Calculated properties

compound; space group; theory; DOS(E_F) (with SOC) [per eV per atom]
AuCu₂Pd; P4/mmm; r²SCAN; 0.26